First-principles data

## HoCuGeCl6 [R3]
DFT-r2SCAN results
remark: 4f moments left out
net magnetization: 0.00 μB/atom